{"compound": "a single F adatom on Hf(0001)", "method": "DFT-PBEsol", "adatom–Hf bond length (shortest) at the most stable site [Å]": 2.23, "vertical adatom height in the most favourable adsorption site, referenced to the clean surface's outermost atom [Å]": 1.25, "size of the adatom's Hirshfeld spin moment at its lowest-energy binding site [μB]": 0.00, "E(hcp) − E(fcc) [eV]": 0.280}